First-principles data

formula, space group, case, functional, remark, lattice thermal conductivity in its best direction at 300 K by the Boltzmann equation in HSE06 [W/(m K)], mean lattice thermal conductivity with one isotope of each element at 300 K by the Boltzmann equation in HSE06 [W/(m K)], lattice thermal conductivity along a at 300 K by the Boltzmann equation in HSE06 [W/(m K)], lattice thermal conductivity along b at 300 K by the Boltzmann equation in HSE06 [W/(m K)], lattice thermal conductivity along c at 300 K by the Boltzmann equation in HSE06 [W/(m K)]
NiPtS2Br2, P-3m1, temperature: 300, HSE06+D3, without scattering by spins, 41.49, 28.79, 41.49, 41.49, 1.25